DFT results

Task: estimate the r²SCAN result for Ta2WN3 (#157) (remark: doubtful: the cell's symmetry or starting geometry may have kept it from a lower structure).
Answer: DOS near EF (about ±0.4 eV) 0.491 states/eV per atom